First-principles data

MgTeO4 (space group I-4) was studied in HSE06 hybrid DFT, where its theoretical band gap equals 5.07 eV.